Within LDA, SnPbCd2Br4I4 in P-1, no. 2 ((100) plane strained biaxially by +2.25%, remaining dimensions unchanged) is found to have an electron band mass of 0.35 m₀. Within LDA, copper cadmium tin selenide in Pmm2, no. 25 (shear strain of +1.5% between the [001] and [010] directions) is found to have an electronic density of states near the Fermi level (within about 0.2 eV) of 0.102 states/eV per atom, an energy difference ΔE with respect to the unstrained lattice of 0.416 meV per atom and a shear stress σs of 0.374 GPa. the indium gallium aluminum arsenide InGa3Al4As8 in C2, no. 5 (under 4.5 GPa pressure) was studied in PET-MAD-S 1.6 (machine-learned potential), where its volume equals 22.1 Å³/atom. Within r²SCAN, Sn2AsTeSe3 in C2, no. 5 (same cell size and shape as Sn2SbTeSe3) is found to have a nearest-neighbor distance averaged over all atoms of 2.731 Å and an As-site bond length averaged over the 6 nearest neighbours of 2.896 Å.